DFT results

DFT-PBE gives Y2Cu5Be12 (R3m, rhombohedral) a net spin moment of 0.0 μB/atom. DFT-PBE gives CrB-type NdPt (remark: 4f moments left out) a net spin moment of 0.0 μB/atom. r²SCAN+rVV10 predicts that RbP2N3Se (P21, monoclinic) has a net spin moment of 0.0 μB/atom. DFT-r2SCAN predicts that Ti2Mn2H (Imma, orthorhombic) has a net spin moment of 0.2 μB/atom. DFT-r2SCAN predicts that NaMg2OsH5 (Cmc21) has a net spin moment of 0.0 μB/atom. DFT-PBEsol predicts that RuAl2 (I4/mmm, tetragonal) has a net spin moment of 0.0 μB/atom. r²SCANh gives NaLi2MgAlS4 (P21, monoclinic) a net spin moment of 0.0 μB/atom. DFT-r2SCAN gives Co13Ni10B6 (Fm-3m, cubic) a net spin moment of 0.8 μB/atom. r²SCAN+rVV10 gives layered perovskite Rb2MnF4 a net spin moment of 0.0 μB/atom. DFT-PBE gives Ba2IrSi5 (Amm2, orthorhombic) a net spin moment of 0.0 μB/atom. DFT-HSE06 predicts that Ba2HfF8 (Pnma, orthorhombic) has a net spin moment of 0.0 μB/atom. DFT-r2SCAN predicts that Ti4MnSi3 (I4/mcm, tetragonal) has a net spin moment of 0.0 μB/atom. DFT-r2SCAN predicts that AgAs2O6 (C2/m) has a net spin moment of 0.0 μB/atom. r²SCAN+rVV10 gives Cs4MgP2 (R-3m, rhombohedral) a net spin moment of 0.0 μB/atom. r²SCAN+rVV10 predicts that K2PdBr2F2 (Cmmm, orthorhombic) has a net spin moment of 0.0 μB/atom. r²SCAN+rVV10 predicts that NaMoO2 (R-3m) has a net spin moment of 0.0 μB/atom.